Calculated properties

When LaAuAs (space group I41md) is calculated with SCAN+rVV10, the volume is 23.4 Å³ per atom.